compound & symmetry & system & method & remark & result \\
\hline
amorphous 2:2:1 indium-gallium-zinc oxide & - & O atom (bonded to 2 In and 1 Ga at 1.82 to 2.29 Å), defect-free, quenched sample 7 & HSE06 on r2SCAN geometries & such values missed their lab check; a learned potential made the glass & ¹⁷O NMR quadrupolar coupling parameter C_Q -4.13 MHz \\
freestanding Hf$_{0.5}$Zr$_{0.5}$O$_{2}$ membrane with ($\bar{1}$01) faces and 8 cation layers, derived from the monoclinic P21/c polymorph & - & Hf and Zr in alternate planes, with 1 × (O replaced by 2 Cl) on each face per 35 Å² cell & r2SCAN+rVV10 & not checked against measurements & effective coordination number (ECN) in cation layer 1 from the surface, top and bottom averaged 5.8; effective coordination number (ECN) in cation layer 2 from the surface, top and bottom averaged 6.7; effective coordination number (ECN) in cation layer 3 from the surface, top and bottom averaged 6.7; effective coordination number (ECN) in cation layer 4 from the surface, top and bottom averaged 6.8 \\
corundum (aluminum oxide) & - & tantalum interstitial defect & DD-RSH-CAM & a lower state may be missing; the guest may have taken a host atom's site; this method missed its lab check on levels & ZPL position for hole capture by a center of charge +3 5.74 eV; relaxation energy for hole capture in charge state +3 2.33 eV; luminescence band maximum for radiative capture of a hole by the defect with charge +3 3.42 eV; 300 K emission peak width (FWHM) for capture of a VBM hole by the +3 charge state 0.97 eV \\
borophosphosilicate glass with three B and two P to 14 Si (modelled as Si28B6P4O75) & - & reaction P=O + HF → P(F)-OH of one molecule with one P=O bond, at one 1.45 Å bond picked as typical, with the attacked P bonded to O at 1.45, O at 1.54, O at 1.57 and O at 1.60 Å, and the double bond's O to 1 P & PBE0-D3(BJ) on r2SCAN+rVV10 geometries & the glass is a bond-switching model & calculated zone-center band gap of the bare supercell before adding the molecule 7.78 eV; calculated supercell band gap at Γ with the unreacted molecule nearby 7.84 eV; calculated cell bandgap at the Γ point after the reaction 7.76 eV \\
Cu (111), bare & - & inhibitor layer of FC6H4NH2 (bound by FC6H4NH2 → C6H5NF* + ½ H2), 1.48 nm² cell & rev-vdW-DF2//r2SCAN+rVV10 & r2SCAN+rVV10 missed its lab check on layers' densities and losses; the full layer is unfavourable at 200 °C and 100 Pa & incremental reaction energy per molecule from 4.7 to 5.4 molecules per nm² 0.15 eV; incremental reaction energy per molecule from 5.4 to 6.1 molecules per nm² 4.80 eV \\
C2 on Al-terminated Al$_{3}$Ti(110) & - & - & rev-vdW-DF2 & - & shortest C–Al bond length between adsorbate and surface 2.04 Å; shortest C–Ti bond length between adsorbate and surface 2.15 Å; carbon–carbon bond length in the adsorbate 1.40 Å \\
single Zn atom on freestanding pristine monolayer 1T-HfSe$_{2}$ & - & - & r2SCAN+rVV10 & this method missed its lab check & −ΔE$_{ads}$ at the most stable site, relative to the free atom 0.20 eV; most favorable site energy measured from bulk zinc 1.48 eV \\
gas-phase dissociative ionization e⁻ + PhNHMe → Ph + NHMe⁺ (rearranged) + 2 e⁻ & - & parent molecule: N-methylaniline & PBE0-D3(BJ)//ωB97X-D3(BJ) & - & thermochemical threshold at 0 K 10.31 eV \\
RuSi & Pm-3m & H migration by the interstitial mechanism, no tunneling, under 1 bar of H2, as if the solution stayed dilute and no compound formed & r2SCAN+rVV10 + harmonic transition-state theory on rescaled r2SCAN geometries and vibrations & not checked against measurements; rough, as the barrier is comparable to kT & log10 permeability in atoms/(m·s) at 100 °C -8.4; log10 permeability in atoms/(m·s) at 400 °C 4.0; log10 permeability in atoms/(m·s) at 800 °C 9.7 \\
reaction MoCp2(NH)* → MoCp2* + NH* on Mo/N-terminated β-Mo2N(001) & - & - & harmonic transition-state theory on RPBE//rev-vdW-DF2 & the program warned about an electronic state; the barrier may be far too high, as the path may not begin at the reactant's lowest pose & base-10 logarithm of the forward reaction rate constant in s⁻¹ at 200 °C 4.7; base-10 logarithm of the forward reaction rate constant in s⁻¹ at 300 °C 6.1; base-10 logarithm of the forward reaction rate constant in s⁻¹ at 400 °C 7.2 \\
RuAl & Pm-3m & free-standing 1.12 nm thick (111) film, 13 atomic layers, both faces Al-terminated, with 6.5 N atoms/nm² adsorbed in an ordered layer on the top face, 300 K, current along [1-21] & RPBE on rescaled r2SCAN geometries & not checked against measurements & Sharvin conductance per unit width with E$_{F}$ shifted by -0.2 eV 10.9 G₀/nm; Sharvin conductance per unit width with E$_{F}$ shifted by -0.1 eV 9.52 G₀/nm; Sharvin conductance per unit width with E$_{F}$ shifted by +0.1 eV 7.17 G₀/nm; Sharvin conductance per unit width with E$_{F}$ shifted by +0.2 eV 5.80 G₀/nm \\
reaction 5 Al(CH3CH(CH2)CH3)3(g) + ScCp2Cl(g) → Al3Sc(s) + AlCp(g) + AlCl(g) + CpH(g) + 15 CH3C(CH2)CH3(g) + 7 H2(g) & - & - & ωB97M(2) with measured sublimation enthalpies and rev-vdW-DF2's formation energy of the solid & the same calculation in ωB97M-V missed its lab check & enthalpy change of the reaction at 298 K 13.82 eV \\
Σ79 (11 1 6)[11-2] symmetric tilt grain boundary in bcc Ta & - & - & RPBE & not checked against measurements & work of separation, W$_{sep}$ 3.36 J m-2 \\
(0001) face of ruthenium with 25% of its hcp hollows filled by oxygen in a 2×2 superstructure & - & C atom (bonded to H, 2 C and Hf; one of 5 alike) of intact adsorbed HfCp(NMe2)3, coverage 0.99 per nm² & PBEsol ΔSCF on r2SCAN+rVV10 geometries & its lab check passed, but had no case like this & C 1s binding energy (referenced to the Fermi level, calibrated to one measured line) 284.62 eV \\
dehydrated a-SiO$_{2}$ surface carrying free OH groups (1.4 per nm²) alongside strained, exposed Si atoms & - & C atom (bonded to H and 2 C; one of 5 alike) of intact adsorbed aniline, coverage 0.69 per nm² & HSE06 ΔSCF on r2SCAN+rVV10 geometries & not checked against measurements; one small patch, and a learned potential made the glass; the surface is metastable, as it has a lower form & core-level C 1s binding-energy shift (relative to C bonded to H and 2 C in gaseous aniline, 1.39 and 1.40 Å from its heavy neighbours) 0.81 eV \\
dissociative electron ionisation of isolated Pd(O$_{2}$CH)$_{2}$ (products: Pd(O$_{2}$CH), rearranged O$_{2}$CH⁺, 2 e⁻) & - & - & r2SCAN-D4//ωB97X-D3(BJ) & not checked against measurements & thermochemical threshold at 0 K 11.27 eV \\